Compound; Space group; Case; Method; Result; expt.
alpha-quartz GeO2(0001) slab; -; 11.2 Å thick film; LDA; valence band maximum below the vacuum level 8.5 eV; -
rhombohedral Ga3InO6; R3, no. 146; point defect Al_Ga (site 3 of 3), site fraction 1/12; PBEsol; ΔE_sub -2.8 eV; -
monoclinic TaYO4; P2_1, no. 4; neutral point defect V_Y, 24-atom simulation cell; PBE; "calculated widest DOS gap near the Fermi level E_F 2.564 eV; calculated energy separation between the highest filled and lowest empty states 0.543 eV"; undoped TaYO4 (phase not stated): optical gap = 5.0 eV (luminescence excitation spectrum)
corundum-type In2O3(0001) slab; -; 7.4 Å thick film; r²SCAN+rVV10; valence band maximum below the vacuum level 6.8 eV; In2O3 (Ia-3): ionisation energy = 8.15 eV
wurtzite InSb(10-10) slab; P6_3mc, no. 186; 15.9 Å thick film; PBE; valence band maximum below the vacuum level 4.3 eV; InSb (F-43m): ionisation energy = 4.77 eV
monoclinic Co2GeS2Se(001) slab; P2_1, no. 4; 5.5 Å thick film; PBEsol; work function 4.9 eV; -
rocksalt NiO(110) slab; -; 5.7 Å thick film; PET-OMAD-S (machine-learned potential); surface energy 1.0 J/m^2; -
rock-salt SnSe; Fm-3m; -; r²SCAN; "unit-cell parameter a 6.009 angstrom; mass per unit volume 6.052 g/cm³; mean nearest-neighbour distance 3.004 angstrom; mean bond length at the Sn site for 6-fold coordination 3.004 angstrom"; "a = 6.02 Å (halite, 298 K); SnSe (orthorhombic distorted rock salt, Pnma): density = 6.18 g/cm³ (300 K)"
orthorhombic Si2GeO6; C222, no. 21; -; revPBE+D3(BJ); calculated energy band gap 4.6 eV; -
monoclinic Sb4S4BrI3; Pm, no. 6; -; r²SCAN+rVV10; "calculated widest DOS gap near the Fermi level E_F 1.762 eV; calculated energy separation between the highest filled and lowest empty states 1.762 eV"; -
AlOCl; Pmmn; sheet, 2 layers; HSE06@PBE; calculated minimum vertical band gap 7.623 eV; -
HfO2; -; (010) film, around 8 angstroms thick, outermost hafnium swapped out for tungsten; HSE06@PBE; valence band maximum below the vacuum level 6.1 eV; -